Simulation summary

transformation of the [Sb(OH)5(H2O)] octahedron into the [Sb(OH)5] trigonal bipyramid in water (spin multiplicity 1 for both), balanced by liquid water by r2SCAN-D4/SMD//B3LYP-D4 with no outer waters (remark: not checked against measurements) => standard Gibbs energy change at 25 °C 16.6 kJ/mol
β-Si3N4(0001) slab covered with 6.0 F/nm² and 6.0 NH/nm², etch step (*N)2SiF2 + HF(g) → (*N)SiF3 + *NH (HF breaking the Si-N back bond; once the site has reacted with 1 HF; the site also has a dative bond to *NH2), 1.50 nm² cell by transition-state theory on HSE06-D3(BJ)//r2SCAN+rVV10 with a ωB97M-V cluster correction (remark: r2SCAN+rVV10 missed its lab check on barriers; a lower adsorbed state, with the proton already passed, may exist) => log10 of the rate constant of crossing the barrier in s⁻¹ (from the adsorbed state, 25 °C) -4.9, log10 of the rate constant of crossing the barrier in s⁻¹ (from the adsorbed state, 250 °C) 2.3, log10 of the rate constant of crossing the barrier in s⁻¹ (from the adsorbed state, 600 °C) 6.1
the reactant complex of the gas-phase oxidative addition RhCl(PF3) + CH3CH2I → Rh(C2H5)ClI(PF3), triplet by PBE0-D3(BJ)//ωB97X-D3(BJ) (remark: not checked against measurements) => enthalpy at 298 K relative to the separated reactants -78.5 kJ/mol
Ge(100)-p(2×2) + 9.4 N/nm², adsorbed on the bare buckled-dimer surface, reaction 1/2 N2(g) → N(surface), 1.28 nm² cell by r2SCAN+rVV10 (remark: this method missed its lab check on metals; a rebuilt layer, which a real surface needn't reach) => mean reaction energy (from zero up to this coverage) 0.06 eV, mean reaction energy (from 6.2 per nm² up to this coverage) -0.05 eV
elementary step Ru(CH2C(CH)CH2)(CO)3* → Ru(CO)3* + CH2C(CH)CH2* over the Ru(0001) slab by r2SCAN+rVV10//rev-vdW-DF2 (remark: this method puts whole depositions too far uphill; a ligand is bound by another atom than usual) => reaction energy (each species adsorbed separately) -0.03 eV
Mo(110) (clean surface), HfCl4 adsorbed on a full inhibitor layer of trimethoxy(propyl)silane (bound by Si(nPr)(OMe)3 → SiC5H13O2* + CH2O* + ½ H2; 2.0 per nm²), 1.54 nm² cell, gas at 10 Pa by transition-state theory on optB88-vdW//r2SCAN+rVV10 (remark: not checked against measurements; it binds more strongly between the inhibitors; with estimated vibrations) => log10 of the equilibrium fractional coverage by the intact molecule, ignoring reactions (250 °C) -7.4
germanium-doped Hf0.5Zr0.5O2, monoclinic P21/c polymorph, 6.25% cation-site doping, clamped to the polar phase's (001) plane at -2% biaxial strain, in its own lowest orientation, one quasi-random Hf15Zr15Ge2O64 cell by PBEsol (remark: not checked against measurements) => mean static permittivity (at fixed strain) 18.9, static permittivity normal to the film (at fixed strain, with its long axis along the film's normal and its twofold axis in the film's plane) 16.0, mean optical permittivity 5.15, lowest principal static permittivity (at fixed strain) 15.8, middle principal static permittivity (at fixed strain) 20.0, highest principal static permittivity (at fixed strain) 20.8
gas-phase reaction ZrMe(OMe)3 → Zr(OMe)3 + Me by a collision-limit estimate on r2SCAN-D4//PBE0-D3(BJ) (remark: not checked against measurements) => log10 of an upper bound on the high-pressure rate constant in s⁻¹ (200 °C) -11.7, log10 of an upper bound on the high-pressure rate constant in s⁻¹ (300 °C) -6.4, log10 of an upper bound on the high-pressure rate constant in s⁻¹ (400 °C) -2.7
O vacancy occupied by a single H atom in amorphous In-Ga-Zn-O (In:Ga:Zn = 4:1:1), 17 sampled sites that can trap electrons, Fermi level at the conduction band minimum by DD-PBE0 (remark: a learned potential made the glass; not checked against measurements) => share of sites whose stable charge is +1 100 %
W/o-Hf0.5Zr0.5O2/W stack in short circuit ((001)-oriented Pca2_1 film, (110)-oriented metal), 8 cation planes thick, ordered alloy, bcc W strained to fit the film, abrupt single-domain model, polarization counted from cubic fluorite, with 1/6 O added for each outermost cation at its top interface, polarized toward the top interface, at the interface that the polarization points toward by r2SCAN+rVV10 (remark: not checked against measurements) => areal density of contacts from the film's Hf to the electrode's W 15.1 per nm², shortest length of contacts from the film's Hf to the electrode's W 2.85 Å, mean length of contacts from the film's Hf to the electrode's W 3.33 Å
freestanding (-111)-oriented monoclinic ZrO2 (P21/c) thin film with a thickness of 5 cation layers, with 3 NH3 taken up on each face per 44 Å² cell by r2SCAN+rVV10 (remark: not checked against measurements) => surface energy (mean of both faces, relative to the crystal and free NH3 at 0 K) 0.28 J/m², energy relative to the bulk monoclinic (P21/c) phase and free NH3 at 0 K 76.6 meV per cation, energy change from the bare film (per NH3 taken up, negative if favorable) -1.003 eV
boron substituting for aluminum at the 180-degree domain wall on (21-30) in wurtzite AlN, an IDB* with a kink every 2½ cells, whose step moves those kinks, at +4% biaxial strain across the polar axis, charge 0, one defect per 83 Å² of wall by r2SCAN on r2SCAN+rVV10 geometries (remark: not checked against measurements) => binding energy to the wall (positive if they attract) 0.257 eV, size of its energy difference between the two domains 0.000 eV